| formula | symmetry | system | method | remark | ΔE_B(Si 2p) relative to the same site in the perfect lattice [eV] | Si 2p binding energy minus its site-averaged value in the defect-free lattice [eV] |
|---|---|---|---|---|---|---|
| 4H-SiC | P6₃mc, no. 186 | (N_C–B_C) defect complex, 4H polytype, charge 0, on the C site with 4 Si at 1.89 Å and the C site with 4 Si at 1.88 to 1.90 Å, atom: Si with 2 C at 1.88 Å, 1 B at 1.89 Å and 1 N at 1.95 Å, 1.9 Å from the defect | HSE06 ΔSCF on r2SCAN geometries | such values missed their lab check; the frozen core may make Si's shifts 10 to 20% too large | -0.11 | -0.09 |